Formula & Space group & Case & Functional & Result & measured \\
\hline
Sn$_{2}$ZrPtS$_{4}$Se$_{4}$ & - & two-dimensional crystal, +1.5% in-plane uniaxial strain perpendicular to the shortest lattice vector & DFT (PBEsol) & valence band maximum below the vacuum level 5.85 eV & - \\
TaRu3 & Pm-3m & +0.5% uniaxial strain along [110] & DFT (PBEsol) & near-Fermi-level density of states (DOS, window half-width ≈ 0.2 eV) 1.100 states/eV per atom; average electron speed at the Fermi level 4.873 10⁵ m/s & - \\
Fe$_{3}$Ni$_{4}$Pt & I4/mmm, no. 139 & - & DFT (PBEsol) & near-Fermi-level density of states (DOS, window half-width ≈ 0.2 eV) 0.739 states/eV per atom; electron spin polarization in an energy window around E$_{F}$ -50.05 %; maximum spin magnetic moment on a single atom 2.853 Bohr magnetons & - \\
Nb2C & P-3m1 & +2.4% biaxial strain in the (0001) plane & DFT (PBE) & frequency of the lowest Γ-point optical mode (negative values denote imaginary frequencies) 140.2 cm⁻¹ & - \\
manganese(II) selenide & I-4m2, no. 119 & -3.6% equibiaxial strain in (110) & DFT (PBE) & magnetic moment per atom 0.00 μB per atom & - \\
InN & F-43m & - & rev-vdW-DF2 & compression modulus 123 GPa & InN (wurtzite, P63mc): bulk modulus 144 GPa (X-ray diffraction) \\
AsTaO$_{4}$ & Cmmm, no. 65 & - & HSE06@PBE & calculated E$_{gap}$ 1.85 eV & - \\
W$_{2}$ZrS$_{6}$ & P3m1, no. 156 & - & DFT-LDA & mean atomic volume 17.8 A^3/atom & - \\